Calculated properties

Crystal, Space group, Case, Theory, Remark, Result
zirconium titanium germanide (Zr2TiGe2), No. 127, lattice parameters set to Zr2TiSi2 values, DFT-r2SCAN, -, density of electronic states g(E) within roughly 0.2 eV on either side of the Fermi level 0.905 states/eV per atom
PdS2Cl6, No. 2, -, SOGGA11-X, -, computed minimum direct energy gap 4.978 eV
lanthanum palladium oxide (La2Pd2O7), No. 227, -, DFT-PBEsol, -, E_f -1.9 eV atom⁻¹
Fe7Co, Pmmm, on the lattice of Fe7Pt, DFT-PBEsol, -, density of electronic states g(E) within roughly 0.2 eV on either side of the Fermi level 0.757 states/eV per atom; spin polarization near the Fermi level 19.02 %; highest spin moment of any atom 2.570 μ_B; magnetocrystalline anisotropy K per atom (K > 0 for an easy axis) -0.007 meV/atom; uniaxial magnetocrystalline anisotropy constant Ku (positive for easy axis) -0.097 MJ/m³; local orbital moment on the most magnetic species 0.053 μ_B
Ti4FeAu3, P4/mmm, -, DFT-r2SCAN, -, atomic volume 16 Å³ per atom
C8H10N14O4, No. 2, under biaxial strain of -1% in the (001) plane, PBEsol0, -, computed minimum direct energy gap 4.056 eV
Sc2SnN, P63/mmc, -, PET-MAD-S 1.6 (machine-learned potential), -, E_f -1.4 eV atom⁻¹
niobium sulfide (Nb2S5), No. 62, -, MGGAC, -, computed minimum direct energy gap 1.179 eV
ruthenium germanide (RuGe), No. 194, initial structure: NiAs type, DFT-r2SCAN, doubtful, average vF 2.041 10⁵ m/s
copper germanide (CuGe4), No. 152, -, WC, -, density of electronic states g(E) within roughly 0.4 eV on either side of the Fermi level 0.412 states/eV per atom
LaTaO4, Pbca, -, rev-vdW-DF2, -, electron effective mass 0.53 mₑ
InAl3BAs5, No. 160, -, MACE-MPA-0 (machine-learned potential), without LO-TO splitting, highest phonon wavenumber at q = 0 (without LO–TO splitting) 463 cm-1